Simulation summary

bare rutile TiO2(110), ordered monolayer of the alcohol C12H26O (R-OH → RO* + H*, R = dodecyl, H* on a surface anion), 3.49 molecules per nm², 2 per cell by rev-vdW-DF2 (remark: this kind of calculation missed its lab check; sensitive to the slab's thickness; protons moved, so the layer isn't quite the equation's product) => z_max(molecules) − z_max(uncoated surface), excluding H atoms 10.1 Å
α-cristobalite SiO₂(101) surface with 4.9 single silanol groups per nm², band of the symmetric C-H stretch of CH3 bonded to O (3 modes per cell) at the reacting site after the step Hf-O-H* + Ti(OMe)4 → Hf-O-Ti(OMe)3* + MeOH (earlier: HfCl4 binds at O-H and loses Cl as HCl, then H2O replaces the grafted group's Cl with OH, releasing HCl (three times)), cell area 1.6 nm² by GGA-PBEsol (remark: the product may have lower forms) => average length of the bonds undergoing the stretching vibration 1.105 Å
protonolysis reaction SiF₂(OH)₂(g) + H₂O(g) → SiF(OH)₃(g) + HF(g) by PW6B95-D3(BJ)//ωB97X-D3(BJ) (remark: the same calculation in ωB97M-V missed its lab check on activation energies) => activation enthalpy at 298 K relative to the separated reactants on the singlet surface 83.9 kJ/mol
metal-insulator-metal stack (amorphous SiO₂, Ru(0001) electrodes, O excess of 1.1 atoms/nm²), added Al atom (bonded to 1 O at 1.88 Å and 8 Ru at 2.68 to 2.86 Å; in the electrode's outer plane) at Al on Ru's site (in the electrode's outer plane) in a stack by r²SCAN (remark: one small model of the interface) => Bader atomic charge QB(Al) in the electronic ground state 1.88 e
monoclinic HfO₂, Al_Hf-Al_Hf complex, total magnetization (μB): 1 for q = -1, 0 for q = -2, metastable minimum for q = -1 by r²SCAN (remark: one charge is never the lowest (negative U); from an extrapolated curve; such barriers missed their lab check, and real ones can be far lower) => Marcus-theory energy barrier to electron capture, initial charge -1 2.21 eV
diamond cubic Si, Ag_Si, +1 charge state, spin-1, near-Cs symmetry by r²SCAN on HSE06 geometries (remark: the ground state is unsure) => summed spin population Σρ(Ag) 0.29 electrons, summed spin population Σρ(Si) 1.71 electrons
hexagonal La2O3 [P-3m1], interstitial O, net spin 1 μB at charge +1 and 0 μB at charge 0 by HSE (remark: one charge is never the lowest (negative U); such values missed their lab check) => effective vibrational energy ħΩ of the charge +1 state along the +1/0 configuration coordinate 22 meV, Franck–Condon relaxation energy in charge state 0 after a vertical transition from charge state +1 1.28 eV, Huang–Rhys factor on the q = 0 potential energy surface, starting from the q = +1 structure 43, effective vibrational energy ħΩ of the charge 0 state along the +1/0 configuration coordinate 26 meV, spectral width of the emission at T = 0 K (e⁻ capture, initial q = +1) 0.49 eV
a-InGaO (In:Ga = 1:2), O atom (neighbours Ga at 2.02 Å (which has 4 O), In at 2.10 Å (5 O), Ga at 2.20 Å (5 O), In at 2.23 Å (5 O); 2.4 Å from the defect) at an O vacancy (charge 0; the missing O was bonded to 3 In and 1 Ga; nearest metals Ga at 1.8 Å, In at 2.0 Å, In at 2.0 Å, In at 2.8 Å and In at 3.6 Å), 1 eV line broadening, absolute energy scale set by the measured peak of ZnO by LAK with a full core hole on r²SCAN geometries (remark: not checked against measurements; a learned potential made the glass) => O K-edge XAS peak cross-section (1st of 4 peaks) 1.21 Mb, oxygen K-edge photoabsorption cross section at peak 2 of 4 0.56 Mb, peak absorption cross section σ_peak at the oxygen K edge (3rd peak out of 4) 0.60 Mb, photoabsorption cross-section σ at O K-edge peak 4 of 4 0.38 Mb